Task: estimate the PBEsol result for the (110) surface of Cu2HfS3 [C2/m] (7.2 Å film).
Answer: surface energy γ 0.62 J/m²

Task: estimate the r2SCAN result for a (010) slab of In3BAs2Sb2 [Cm, monoclinic] (8.4 Å film).
Answer: surface energy γ 0.44 J/m²

Task: estimate the PET-OMat-S (machine-learned potential) result for a (001) slab of Hf2TiC2 [C2/m, monoclinic] (17.6 Å film).
Answer: surface energy γ 1.80 J/m²

Task: estimate the LDA result for a (100) slab of Ba2ZnAsSb [P2_1/m, monoclinic] (14.9 Å film) (remark: doubtful: it includes the strain energy of another functional's geometry).
Answer: surface energy γ 0.38 J/m²